Calculated properties

PBE+D3 predicts that BSb (boron antimonide) (F-43m) has a calculated band gap of 0.74 eV.